We ran PET-OMAD-S (machine-learned potential) on MgCd$_5$Se$_3$Te$_3$ (P3m1) and found that its energy of formation is -0.53 eV per atom.
We ran r2SCAN meta-GGA on wurtzite GeC (P63mc) (started as wurtzite) and found that its volume is 11.9 Å³ per atom.
When BaPbZr$_2$O$_6$ (Pmm2) (-1% uniaxial strain along [010]) is calculated with SevenNet-0 (machine-learned potential), the volume is 15.3 Å³ per atom.
We ran DFT (PBEsol) on TaNbP$_2$ (Pmm2) (-1% biaxial strain in the (001) plane) (remark: doubtful) and found that its density of states within about 0.2 eV of the Fermi level is 0.107 states/eV per atom.